First-principles data

Task: estimate the HSE06 on r²SCAN geometries result for a metal with a share of the trapped electrons at an O vacancy holding one H (charge -1; with two electrons trapped on metals) in amorphous InGaZnO4 (a-InGaZnO4) (remark: such values missed their lab check; a learned potential made the glass; some sites may ionize in a larger cell; some sites include a lasting rearrangement of the glass; most sites are probably less stable than at charge +1).
Answer: size of the quadrupole coupling C_Q of ⁶⁷Zn (mean over the 3 sites where it's bonded to 4 O) 12.0 MHz

Task: estimate the r²SCAN result for the metal atom (of those within 4 Å) whose 1s level changes most at an O vacancy (charge +2) in a-In–Ga–Zn–O with cation ratio In:Ga:Zn = 1:3:2 (remark: such values missed their lab check; a learned potential made the glass; most sites include a lasting rearrangement of the glass).
Answer: arithmetic mean of the unsigned ⁶⁷Zn quadrupole couplings C_Q (eQV_zz/h) at 9 such zinc sites 34.3 MHz, minimum magnitude of the ⁶⁷Zn quadrupolar coupling constant C_Q over 9 sites where that atom is Zn 8.3 MHz, 9-site maximum of the magnitude of C_Q = eQV_zz/h for Zn-67 where the atom in question is Zn 53.1 MHz, 1σ scatter of absolute ⁶⁷Zn C_Q values over 9 sites occupied by Zn 16.6 MHz, size of the quadrupole coupling C_Q of ⁶⁷Zn (mean over the 3 sites where it's bonded to 3 O) 50.8 MHz and size of the quadrupole coupling C_Q of ⁶⁷Zn (mean over the 4 sites where it's bonded to 4 O) 20.8 MHz